DFT results

Crystal	Symmetry	Case	Functional	E$_{vac}$ − E$_{CBM}$ (semilocal DFT) [eV]	Ionization energy (IE) calculated with a semilocal XC functional [eV]	lab value
HgGa4Sb4Te	R3m	(11-20) surface	r2SCAN+rVV10	4.20	4.61	-
c-ZrO$_{2}$(111) surface	-	-	r2SCAN+rVV10	3.29	7.18	ZrO2 (phase not stated): electron affinity 2.5 eV